Ba2BiScO5 (space group Cmc21) / HSE06 hybrid DFT / theoretical bandgap: 3.07 eV
intermetallic Zr₂AuIn (space group Pmmm) / r2SCAN meta-GGA / absolute local spin moment on Zr including SOC: 0.43 Bohr magnetons